Computed values

We ran r²SCAN+rVV10 on intermetallic SrRh2Bi2 (P4/nmm, No. 129) (remark: the magnetic order is undecided) and found that its net magnetic moment μ is 0.00 μ_B/atom. We ran DFT-PBEsol on NiAs-type PtSn (P6_3/mmc, No. 194) and found that its net magnetic moment μ is 0.00 μ_B/atom. We ran r²SCAN+rVV10 on Hf3SiS8 (C2/m, No. 12) and found that its net magnetic moment μ is 0.00 μ_B/atom. When Co2AuGe4 (cobalt gold germanide) (R-3m, No. 166) is calculated with DFT-r2SCAN, the net magnetic moment μ is 0.00 μ_B/atom. When Bi2O3 (bismuth oxide) (Fd-3m, No. 227) is calculated with DFT-r2SCAN, the net magnetic moment μ is 0.00 μ_B/atom. When Mg5Ni2O8 (magnesium nickel oxide) (Immm, No. 71) is calculated with r²SCAN+U, the net magnetic moment μ is 0.00 μ_B/atom. When Ca5Ti2N6 (calcium titanium nitride) (C2/m, No. 12) is calculated with DFT-r2SCAN, the net magnetic moment μ is 0.00 μ_B/atom. When WO3 (P-421m) is calculated with r²SCAN+U, the net magnetic moment μ is 0.00 μ_B/atom. We ran DFT-r2SCAN on Ti7V2Sn2C6N2 (P-3m1, No. 164) (remark: the magnetic order is undecided) and found that its net magnetic moment μ is 0.08 μ_B/atom. We ran r²SCAN+rVV10 on intermetallic Cs2Au (P-3m1, No. 164) (remark: the magnetic order is undecided) and found that its net magnetic moment μ is 0.15 μ_B/atom. We ran r²SCAN+rVV10 on WTeSe (P2_1/m, No. 11) and found that its net magnetic moment μ is 0.00 μ_B/atom. When cubic SrTaO3 is calculated with DFT-r2SCAN, the net magnetic moment μ is 0.00 μ_B/atom.